Computed values

According to r²SCAN+rVV10, Ti<sub>3</sub>Ge (space group Cmcm, No. 63) has a DOS within ~0.2 eV of E<sub>F</sub> of 0.743 states/eV per atom.

According to AM05+SOC, WV<sub>3</sub>Si<sub>2</sub>C<sub>2</sub> (space group P3m1, No. 156) has a DOS within ~0.2 eV of E<sub>F</sub> of 0.605 states/eV per atom.

According to HSE06, rock-salt InP ((110) plane strained biaxially by +0.5%) has a DOS within ~0.2 eV of E<sub>F</sub> of 0.445 states/eV per atom, an average electron speed at the Fermi level of 7.673 10⁵ m/s, an E<sub>strain</sub> of 0.367 meV atom⁻¹ and a mean biaxial stress (tension positive) of 0.678 GPa.

At the rev-vdW-DF2 level, Sc3Cu2Zn3 (space group P-62m) (on the lattice of Sc3Pd2Zn3) shows a DOS within ~0.2 eV of E<sub>F</sub> of 0.915 states/eV per atom.

According to HSE06, AlGa<sub>2</sub>Cu<sub>2</sub> (space group P-3m1, No. 164) has a DOS within ~0.2 eV of E<sub>F</sub> of 0.307 states/eV per atom.

At the PBEsol level, HgCu<sub>2</sub>GeS<sub>2</sub>Te<sub>2</sub> (space group Fmm2, No. 42) ((010) plane strained biaxially by +0.8%) shows a DOS within ~0.2 eV of E<sub>F</sub> of 0.132 states/eV per atom, an E<sub>strain</sub> of 1.068 meV atom⁻¹ and a mean biaxial stress (tension positive) of 0.876 GPa.

At the r²SCAN level, hcp Cd (-1.5% uniaxial deformation along [11-20]) shows a DOS within ~0.2 eV of E<sub>F</sub> of 0.259 states/eV per atom, a free-carrier plasma energy averaged over all directions of 7.867 eV and a bulk resistivity × MFP, directional mean of 12.62 10⁻¹⁶ Ω m².

At the HSE12s level, VNbZrN<sub>3</sub> (space group Cm, No. 8) shows a DOS within ~0.2 eV of E<sub>F</sub> of 0.478 states/eV per atom.